DFT results

Q: What does rev-vdW-DF2 give for the decomposition of surface-bound H₂ to 2 surface-bound hydrogen atoms on Rh(111) already carrying 7.9 O per nm² (1.01 nm² cell) (remark: the layer rearranges into a higher form than its reference, and a lower one may exist; the search may have missed a lower arrangement of the layer; getting through the layer probably has a higher barrier)?
A: The H–H separation in the transition state of the bond undergoing scission is 1.23 Å, the abs(ν_imag) at the TS, rigid slab is 750 1/cm, the net charge on the adsorbate at the saddle point (Bader partitioning) is 0.03 e and the zero-point energy contribution to the forward activation barrier is -0.01 eV.